DFT results

hybrid DFT (HSE06) predicts that Se on O's site in bixbyite In2O3 [Ia-3] has a dNN(Se–O) at q = +6 of 1.69 angstrom, a displacement of Se from the lattice site in charge state +6 of 1.99 angstrom, a dNN(Se–O) at q = +4 of 1.75 angstrom, a displacement of Se from the lattice site in charge state +4 of 1.85 angstrom, a dNN(Se–O) at q = +2 of 1.80 angstrom and a displacement of Se from the lattice site in charge state +2 of 0.95 angstrom.